{"compound": "cubic Ti3Ag", "space_group": "Pm-3m, No. 221", "system": "(111) slab, 4.7-Å-thick slab", "method": "r2SCAN", "remark": "doubtful", "density of states at the Fermi level [states/eV per atom]": 1.901}
{"compound": "TaNb2HfC3", "space_group": "R3m", "method": "PBE", "density of states within about 0.4 eV of the Fermi energy [states/eV per atom]": 0.436}
{"compound": "hexagonal ZrMoN2", "space_group": "P-6m2, No. 187", "system": "(11-20) slab, 5.9-Å-thick slab", "method": "PBEsol", "average nearest-neighbor distance [Å]": 2.078, "vertical distance between the film's topmost and bottommost nuclei [Å]": 4.593, "shortest interatomic distance [Å]": 1.988}
{"compound": "rhombohedral ordered In0.5Ga0.5AlSe3", "space_group": "R3, No. 146", "method": "PBEsol", "remark": "doubtful: it includes the strain energy of another functional's geometry", "mixing enthalpy with respect to R32 GaAlSe3 and R32 InAlSe3 [meV/atom]": 2.338}
{"compound": "wurtzite ZnSe", "space_group": "P63mc", "method": "HSE06@PBE", "computed Eg [eV]": 2.41, "experiment": "band gap 2.8 eV (wurtzite)"}
{"compound": "HfSSe", "space_group": "P3m1", "system": "sheet, 4 layers", "method": "HSE06@PBE", "remark": "doubtful: the k-mesh, or the interpolation on it, may be too coarse", "CBM depth below vacuum [eV]": 4.73}
{"compound": "antiperovskite Sc3AlC", "method": "vdW-DF-C09", "density of states within about 0.4 eV of the Fermi energy [states/eV per atom]": 0.362}
{"compound": "3R-WS2", "space_group": "R3m, No. 160", "method": "PBEsol+D3(BJ)-ATM+SOC", "computed Eg [eV]": 0.59, "experiment": "optical gap 2.07 eV (3R)"}
{"compound": "rhombohedral Au3Ag", "space_group": "R-3m, No. 166", "system": "neutral gold monovacancy (site 4 of 4), supercell of 32 atoms", "method": "PBEsol", "avg. 1NN radial relaxation around the defect (+ outward, − inward) [Å]": -0.032, "largest displacement of a host atom [Å]": 0.068}
{"compound": "tetragonal MnCoFeNi5", "space_group": "P4/mmm, No. 123", "method": "r2SCAN", "net spin moment [Bohr magnetons per atom]": 1.50}
{"compound": "trigonal GaAlNP", "space_group": "P3m1, No. 156", "system": "(11-20) slab, 3.5-Å-thick slab", "method": "HSE06", "CBM depth below vacuum [eV]": 2.75}
{"compound": "hexagonal MoTaS4", "space_group": "P-6m2, No. 187", "method": "PBE+D3(BJ)", "unit-cell edge length a [Å]": 3.229, "lattice parameter c [Å]": 11.99}
{"compound": "1T-HfS2", "space_group": "P-3m1, No. 164", "system": "neutral interstitial sulfur, biaxially strained by -3% in the (0001) plane, cell of 27 atoms", "method": "PBE+D3(BJ)", "largest displacement of a host atom [Å]": 1.045}
{"compound": "tetragonal ZrTi2Ga4", "space_group": "I4/mmm, No. 139", "system": "niobium-for-zirconium substitution, 1-in-4 replacement", "method": "PBEsol", "density of states within about 0.4 eV of the Fermi energy [states/eV per atom]": 0.637}
{"compound": "monoclinic Sb2SeTe2", "space_group": "Cm, No. 8", "system": "(010) slab, 8.4-Å-thick slab", "method": "HSEsol", "CBM depth below vacuum [eV]": 3.99}
{"compound": "tetragonal Al", "space_group": "I4/mmm, No. 139", "system": "silver on a lattice site, 1-in-36 replacement", "method": "PBE", "density of states within about 0.4 eV of the Fermi energy [states/eV per atom]": 0.396}
{"compound": "tetragonal Pb2CuTeO6", "space_group": "I4/m, No. 87", "system": "fluorine-for-oxygen substitution (1-fold site), 1-in-30 replacement", "method": "r2SCAN", "unit-cell edge length a [Å]": 5.477, "lattice parameter c [Å]": 8.931, "mean dopant–nearest-neighbour distance [Å]": 2.215, "lattice volume change on a per-atom basis [%]": 3.400}
{"compound": "monoclinic ordered Sn0.1Si0.4Ge0.5", "space_group": "Cm, No. 8", "system": "neutral silicon antisite on the germanium site (site 4 of 5), supercell of 30 atoms", "method": "LDA", "computed widest band gap in the vicinity of the Fermi level [eV]": 0.277, "computed gap between the highest occupied and lowest unoccupied levels [eV]": 0.277}
{"compound": "monoclinic ordered Mg0.2Cd0.8Se0.6Te0.4", "space_group": "Cm, No. 8", "system": "neutral tellurium monovacancy (next to 4 Cd), supercell of 30 atoms", "method": "GLLB-SC", "computed widest band gap in the vicinity of the Fermi level [eV]": 2.241, "computed gap between the highest occupied and lowest unoccupied levels [eV]": 2.241}
{"compound": "face-centered cubic Th", "method": "PBEsol", "density of states within about 0.2 eV of the Fermi energy [states/eV per atom]": 1.361, "average Fermi velocity [10⁵ m/s]": 6.390}
{"compound": "rhombohedral SrCaIr3O8", "space_group": "R3m, No. 160", "method": "PBE", "remark": "doubtful: it includes the strain energy of another functional's geometry", "mixing enthalpy with respect to R-3m Ca2Ir3O8 and R-3m Sr2Ir3O8 [meV/atom]": 4.020}
{"compound": "monoclinic NbWSe4", "space_group": "Cm, No. 8", "method": "r²SCAN+D3(BJ)", "density of states within about 0.2 eV of the Fermi energy [states/eV per atom]": 0.447}
{"compound": "orthorhombic ordered CdSe0.75Te0.25", "space_group": "Pmm2, No. 25", "method": "r2SCAN", "highest phonon frequency at q = 0 for the cell used in the calculation [cm⁻¹]": 184.2}
{"compound": "trigonal ordered Ga0.5Al0.5N", "space_group": "P3m1, No. 156", "system": "neutral gallium monovacancy (site 2 of 2), 32-atom simulation cell, with respect to the elemental phases", "method": "PET-OMat-S+D3(BJ) (machine-learned potential)", "formation energy E_f [eV]": 7.32}
{"compound": "orthorhombic Ge2Si", "space_group": "Pmn2_1, No. 31", "system": "(100) slab, 6.0-Å-thick slab passivated with hydrogen", "method": "HSE06", "CBM depth below vacuum [eV]": 2.90}
{"compound": "trigonal HfMoCN", "space_group": "P3, No. 143", "method": "revTPSS", "density of states within about 0.4 eV of the Fermi energy [states/eV per atom]": 0.305}
{"compound": "InAl2Sb2As", "space_group": "P3m1", "system": "S substituting for Sb (next to 4 Al), 1 in 8", "method": "LDA", "remark": "doubtful", "net spin magnetisation per cell [μB]": 0.060, "maximum local spin moment [μB]": 0.014}
{"compound": "vacancy-ordered double perovskite Cs2SnCl6", "system": "neutral hydrogen in an interstitial position, 36-atom simulation cell, with respect to the elemental phases", "method": "SevenNet-0+D3(BJ) (machine-learned potential)", "formation energy E_f [eV]": 0.19}
{"compound": "rhombohedral ordered Zr0.5Ti0.5N", "space_group": "R-3m, No. 166", "method": "r2SCAN", "formation enthalpy [eV per atom]": -1.93}
{"compound": "orthorhombic ordered W0.5Mo0.5C", "space_group": "Imm2, No. 44", "system": "(100) slab, 7.3-Å-thick slab", "method": "PBE", "workfunction [eV]": 4.44}
{"compound": "orthorhombic InGaAlAs3", "space_group": "Imm2, No. 44", "system": "neutral arsenic monovacancy (next to 2 Al and 2 In), supercell of 30 atoms", "method": "PBE+D3", "remark": "doubtful: the moment doesn't fit the electron count, so bands are partly filled on this k-mesh", "computed widest band gap in the vicinity of the Fermi level [eV]": 0.571, "computed gap between the highest occupied and lowest unoccupied levels [eV]": 0.000}
{"compound": "hexagonal IrPtAu2", "space_group": "P-6m2, No. 187", "system": "(11-20) slab, 4.1-Å-thick slab", "method": "LDA", "computed Eg [eV]": 0.00}